Calculated properties

According to PBEsol, the band of the bend of GeH bonded to three Si (2 modes per cell) at the reacting site before the step Cl* + H* → HCl(g) (at two neighbouring top atoms (Ge-Cl and Ge-H)) on Si(111) surface with all other sites capped by H (lateral cell size 1.2 nm²) (remark: not checked against measurements; rough, from few k-points) has an in-plane infrared intensity I_x + I_y per cell of 600 km/mol.
According to rev-vdW-DF2, the band of the umbrella of CH3 bonded to O (3 modes per cell) at the reacting site before the step O-Hf(OMe)3* → O-HfH(OMe)2* + H2C=O (earlier: Hf(OMe)4 monomer binds at O-H and loses OMe as MeOH) on α-cristobalite SiO2(101) surface with 4.9 single silanol groups per nm² (lateral cell size 1.6 nm²) (remark: not checked against measurements) has an IR intensity per cell with the field normal to the surface of 1.0 km/mol.